Calculated properties

## Hf₂PdSi₂ [Immm]
r2SCAN meta-GGA results
longest distance from Si to its first shell of neighbours: 2.424 Å

## SiGeO4 [Cc]
r2SCAN meta-GGA results
longest distance from Si to its first shell of neighbours: 1.623 Å

## Cu₂SiS₃ [Imm2]
HSE06 hybrid DFT results
longest distance from Si to its first shell of neighbours: 2.259 Å

## SiC (carborundum) [Imm2], under an applied pressure of 8 GPa
r2SCAN meta-GGA results
longest distance from Si to its first shell of neighbours: 1.929 Å
change in volume: -3.786 %

## Bi₂SiO₅ (bismuth metasilicate) [Cmc2₁]
r2SCAN meta-GGA results
longest distance from Si to its first shell of neighbours: 1.666 Å

## Cu₂ZnSiS₂Se₂ [Fmm2], under an applied pressure of 6 GPa
HSE06 hybrid DFT results
longest distance from Si to its first shell of neighbours: 2.247 Å
change in volume: -6.752 %

## GeSi₂ [Imma], -1% isotropic strain within the (001) plane
DFT (PBEsol) results
longest distance from Si to its first shell of neighbours: 2.389 Å
strain normal to the (001) plane: 0.775 %

## CrSi2 [Fddd], +3% biaxial strain in the (001) plane
HSE06 hybrid DFT results
longest distance from Si to its first shell of neighbours: 2.617 Å
strain normal to the (001) plane: -2.529 %

## Ge5Si3 [Pm], +1.2% biaxial strain in the (001) plane
r2SCAN meta-GGA results
longest distance from Si to its first shell of neighbours: 2.442 Å
strain normal to the (001) plane: -0.451 %

## WSi₃C₄ [Amm2], -3% isotropic strain within the (001) plane
r2SCAN meta-GGA results
longest distance from Si to its first shell of neighbours: 1.943 Å
strain normal to the (001) plane: 2.587 %

## ZrSi₂ (zirconium disilicide) [Cmcm], under an applied pressure of 9 GPa
r2SCAN meta-GGA results
longest distance from Si to its first shell of neighbours: 2.910 Å
change in volume: -6.081 %

## Sn₅GeSi₃C₃ [Cm], +2% isotropic strain within the (010) plane
r2SCAN meta-GGA results
longest distance from Si to its first shell of neighbours: 2.666 Å
strain normal to the (010) plane: -0.998 %

## Si₅C [Imm2], under an applied pressure of 1.5 GPa
DFT (PBEsol) results
longest distance from Si to its first shell of neighbours: 2.334 Å
change in volume: -1.269 %

## wurtz-kesterite CZSiS, -0.75% isotropic strain within the (001) plane
r2SCAN meta-GGA results
longest distance from Si to its first shell of neighbours: 2.148 Å
strain normal to the (001) plane: 0.655 %

## SiSSe [C2/m], under an applied pressure of 2 GPa
HSE06+D3 results
longest distance from Si to its first shell of neighbours: 2.260 Å
change in volume: -14.01 %

## CrB-type zirconium monosilicide, +2% isotropic strain within the (010) plane
r2SCAN meta-GGA results
longest distance from Si to its first shell of neighbours: 2.914 Å
strain normal to the (010) plane: -0.801 %